Calculated properties

When orthorhombic DyReB$_4$ (No. 55) is calculated with r²SCAN, the unscreened plasma energy of free electrons is 2.57 eV, the least unscreened plasma energy over polarisations is 2.04 eV, the lowest plasmon is 21.77 eV, the sunlight absorbed by an opaque piece is 53 %, the daylight through a 10 nm film is 28 % and the width of hyperbolic range is 0.00 eV.
When monoclinic Pt$_2$GaBi (No. 11) is calculated with r²SCAN, the unscreened plasma energy of free electrons is 5.45 eV, the least unscreened plasma energy over polarisations is 4.42 eV, the lowest plasmon is 13.14 eV, the plasmonic quality −ε1/ε2 at 633 nm is 0.55, the sunlight absorbed by an opaque piece is 34 % and the daylight through a 10 nm film is 25 %.
When tetragonal Sc$_2$GaAl$_2$ (No. 127) is calculated with r²SCAN, the unscreened plasma energy of free electrons is 3.50 eV, the lowest plasmon is 14.46 eV, the plasmonic quality −ε1/ε2 at 633 nm is 0.03, the sunlight absorbed by an opaque piece is 43 %, the daylight through a 10 nm film is 20 % and the width of hyperbolic range is 0.00 eV.
When tetragonal V$_7$Sn (No. 139) is calculated with r²SCAN, the unscreened plasma energy of free electrons is 3.04 eV, the lowest plasmon is 18.32 eV, the sunlight absorbed by an opaque piece is 42 %, the daylight through a 10 nm film is 20 % and the mean interband ε2 from 800 to 2500 nm is 44.
We ran r²SCAN on tetragonal Ba$_3$LaAg$_4$ (No. 123) and found that its unscreened plasma energy of free electrons is 3.72 eV, its least unscreened plasma energy over polarisations is 3.55 eV, its lowest plasmon is 9.10 eV, its sunlight absorbed by an opaque piece is 48 %, its daylight through a 10 nm film is 45 % and its width of hyperbolic range is 0.00 eV.
When cubic Ga$_{17}$Al$_{12}$ (No. 217) is calculated with r²SCAN, the unscreened plasma energy of free electrons is 6.40 eV, the lowest plasmon is 14.36 eV, the plasmonic quality −ε1/ε2 at 633 nm is 2.9, the sunlight absorbed by an opaque piece is 8 %, the daylight through a 10 nm film is 8 % and the mean interband ε2 from 800 to 2500 nm is 157.
We ran r²SCAN on tetragonal Ba$_2$Au$_4$ZnSi$_3$ (No. 115) and found that its unscreened plasma energy of free electrons is 4.54 eV, its least unscreened plasma energy over polarisations is 3.99 eV, its lowest plasmon is 12.04 eV, its plasmonic quality −ε1/ε2 at 633 nm is 0.05, its sunlight absorbed by an opaque piece is 41 % and its daylight through a 10 nm film is 26 %.
When tetragonal SrNi$_2$As$_2$ (No. 139) is calculated with r²SCAN, the unscreened plasma energy of free electrons is 4.50 eV, the least unscreened plasma energy over polarisations is 3.23 eV, the lowest plasmon is 15.60 eV, the plasmonic quality −ε1/ε2 at 633 nm is 0.20, the sunlight absorbed by an opaque piece is 43 % and the daylight through a 10 nm film is 48 %.
We ran r²SCAN on orthorhombic Mg$_3$Ir$_2$Cu (No. 65) and found that its unscreened plasma energy of free electrons is 5.26 eV, its least unscreened plasma energy over polarisations is 4.22 eV, its lowest plasmon is 15.42 eV, its plasmonic quality −ε1/ε2 at 633 nm is 0.45, its sunlight absorbed by an opaque piece is 35 % and its daylight through a 10 nm film is 26 %.
We ran r²SCAN on trigonal MgAl$_2$Si$_2$ (No. 164) and found that its unscreened plasma energy of free electrons is 1.91 eV, its lowest plasmon is 15.55 eV, its sunlight absorbed by an opaque piece is 52 %, its daylight through a 10 nm film is 15 %, its width of hyperbolic range is 0.00 eV and its mean interband ε2 from 800 to 2500 nm is 0.69.
When Rb2CrCl4 (I4/mmm) is calculated with r2SCAN+U+rVV10, the unscreened plasma energy of free electrons is 1.57 eV, the least unscreened plasma energy over polarisations is 0.17 eV, the lowest plasmon is 1.46 eV, the interband onset is 0.46 eV, the width of clear window above plasmon is 4.86 eV and the sunlight absorbed by an opaque piece is 87 %.
When rhombohedral Ni$_3$Co$_3$Te$_8$ (No. 166) is calculated with r²SCAN, the unscreened plasma energy of free electrons is 3.02 eV, the least unscreened plasma energy over polarisations is 2.91 eV, the lowest plasmon is 18.28 eV, the sunlight absorbed by an opaque piece is 45 %, the daylight through a 10 nm film is 26 % and the width of hyperbolic range is 0.00 eV.
We ran r²SCAN on orthorhombic Pd$_3$Ga (No. 63) and found that its unscreened plasma energy of free electrons is 5.67 eV, its least unscreened plasma energy over polarisations is 5.15 eV, its lowest plasmon is 20.39 eV, its plasmonic quality −ε1/ε2 at 633 nm is 0.43, its sunlight absorbed by an opaque piece is 35 % and its daylight through a 10 nm film is 27 %.
We ran r²SCAN on Sc3Cu4Sn2 (P-62m) and found that its unscreened plasma energy of free electrons is 3.85 eV, its least unscreened plasma energy over polarisations is 3.48 eV, its lowest plasmon is 14.18 eV, its plasmonic quality −ε1/ε2 at 633 nm is 0.00, its sunlight absorbed by an opaque piece is 47 % and its daylight through a 10 nm film is 26 %.
When tetragonal Sc$_3$Mg$_2$Ru (No. 123) is calculated with r²SCAN, the unscreened plasma energy of free electrons is 3.25 eV, the least unscreened plasma energy over polarisations is 2.88 eV, the lowest plasmon is 12.14 eV, the plasmonic quality −ε1/ε2 at 633 nm is 0.18, the sunlight absorbed by an opaque piece is 43 % and the daylight through a 10 nm film is 29 %.
We ran r²SCAN on Nb5Ru6Ga (C2/m) and found that its unscreened plasma energy of free electrons is 3.61 eV, its least unscreened plasma energy over polarisations is 2.63 eV, its lowest plasmon is 22.78 eV, its sunlight absorbed by an opaque piece is 40 %, its daylight through a 10 nm film is 13 % and its width of hyperbolic range is 0.00 eV.